First-principles data

At the r2SCAN+rVV10 level, Bi single atom + V_S(top) + V_S(bottom), same column, in free-standing 1H-MoS2 monolayer (where it lands) shows a Bader charge of Bi of 0.33 e, a Hirshfeld moment of Bi of 0.27 μB, a net spin moment of 1 μB and a shortest Bi-Mo distance of 2.85 Å.

According to DFT-r2SCAN, cleavage along a (111) plane doped with Bi at Al sites in aluminum (Fm-3m) (3.63 Bi per nm² or 1 per 4 primitive cells of the plane, neutral cell, cut between atomic planes 2.30 Å apart, with Bi in the crystal before cleaving) (remark: the guests' form in the crystal is probably only metastable) has a Bader charge of Bi of -1.31 e, a shortest Bi-Al distance of 2.82 Å and an expansion normal to the sheet of 0.32 Å.

At the DFT-r2SCAN level, Bi_Mo at the unstable stacking fault along the 1/2[1-11] slip path on (110) in molybdenum (Im-3m) shows a Bader charge of Bi (on the site nearest the fault plane) of -0.38 e, a distance from Bi to its nearest atom (on the site nearest the fault plane) of 2.806 Å, a Bader charge of Bi (far from the fault) of -0.39 e, a distance from Bi to its nearest atom (far from the fault) of 2.818 Å and a relaxation volume (far from the fault) of 7.0 Å³.

According to r2SCAN+rVV10, one Bi atom on free-standing monolayer GaSe with one Se vacancy in the upper face (where it lands from above) has a Bader charge of Bi of -0.03 e, a Hirshfeld moment of Bi of 0.43 μB, a net spin moment of 1 μB and a shortest Bi-Ga distance of 2.69 Å.

According to DFT-r2SCAN, Bi on Cu's site at the top of the slip by 1/6[11-2] on (111) in Cu (Fm-3m) has a Bader charge of Bi (on the site nearest the fault plane) of 0.14 e, a distance from Bi to its nearest atom (on the site nearest the fault plane) of 2.623 Å, a Bader charge of Bi (far from the fault) of 0.14 e, a distance from Bi to its nearest atom (far from the fault) of 2.643 Å and a relaxation volume (far from the fault) of 16.3 Å³.

At the DFT-r2SCAN level, substitutional Bi on the N site at the (111) intrinsic stacking fault in gallium nitride (F-43m) (charge 0) shows a Bader charge of Bi (on the site nearest the fault plane) of -0.76 e, a distance from Bi to its nearest atom (on the site nearest the fault plane) of 2.408 Å, a Bader charge of Bi (far from the fault) of -0.72 e, a distance from Bi to its nearest atom (far from the fault) of 2.403 Å and a relaxation volume (far from the fault) of 26.7 Å³.

According to r2SCAN (VASP), substitutional Bi on the P site at the (111) intrinsic stacking fault in gallium phosphide (F-43m) (charge 0) has a Bader charge of Bi (on the site nearest the fault plane) of -0.4 e, a shortest Bi-Ga distance (on the site nearest the fault plane) of 2.609 Å, a displacement of Bi off its site (on the site nearest the fault plane) of 0.02 Å, a Bader charge of Bi (far from the fault) of -0.4 e, a shortest Bi-Ga distance (far from the fault) of 2.603 Å and a displacement of Bi off its site (far from the fault) of 0.00 Å.

At the DFT-r2SCAN level, Bi interstitial in a-Pd78Cu6Si16 (relaxed from the largest voids, mean over sites) (remark: a learned potential made the glass) shows a Bader charge of Bi (at rest) of 0.67 e, a Bader volume of Bi (at rest) of 19.1 Å³, a magnetic moment of Bi (at rest) of 0.0 μB and a distance from Bi to its nearest atom (at rest) of 2.66 Å.